DFT results

| Crystal | Symmetry | Case | Functional | Remark | Result |
|---|---|---|---|---|---|
| La8AgAuAl2 | I4/mmm | - | optB88-vdW | - | average DOS within approximately ±0.4 eV of the Fermi level 1.106 states/eV per atom |
| RbCa₂O₆I | R3̄, no. 148 | - | SevenNet-l3i5 (machine-learned potential) | - | polycrystalline shear modulus in the Voigt-Reuss-Hill approximation 32.58 GPa; Young's modulus E in the Hill approximation 82.93 GPa; elastic stiffness coefficient c11 116.9 GPa; elastic stiffness coefficient c12 48.56 GPa; elastic stiffness coefficient c13 24.29 GPa; elastic stiffness coefficient c33 120.5 GPa |
| ZrCrN | P4/nmm, no. 129 | - | r2SCAN | without LO-TO splitting | highest Γ-point phonon frequency 541 cm^-1 |
| ZrSbSe | Immm, no. 71 | - | HSE06 | without LO-TO splitting | highest Γ-point phonon frequency 254 cm^-1 |
| Eu₂Mg₂SiGe | Pmc2₁, no. 26 | - | PBEsol | - | average DOS within approximately ±0.4 eV of the Fermi level 2.346 states/eV per atom; spin polarisation near the Fermi level 94.74 %; polycrystalline shear modulus in the Voigt-Reuss-Hill approximation 37.09 GPa; Young's modulus E in the Hill approximation 89.87 GPa; maximum local spin moment 6.813 μB; Hill-averaged Poisson ratio 0.211 |
| CuZnScSe3 | Cm | on the lattice of CuZnGaSe3 | PBEsol | - | calculated min. direct gap 1.210 eV |
| YCo₂GeAs | Fmm2, no. 42 | - | HSE06 | - | average DOS within approximately ±0.4 eV of the Fermi level 0.332 states/eV per atom; spin polarisation near the Fermi level -11.31 %; maximum local spin moment 1.128 μB |
| PdPtH6 | R-3 | - | PET-MAD-S 1.6 (machine-learned potential) | - | polycrystalline shear modulus in the Voigt-Reuss-Hill approximation 15.07 GPa; Young's modulus E in the Hill approximation 40.65 GPa; elastic stiffness coefficient c11 63.07 GPa; elastic stiffness coefficient c12 28.62 GPa; elastic stiffness coefficient c13 36.16 GPa; elastic stiffness coefficient c33 83.44 GPa |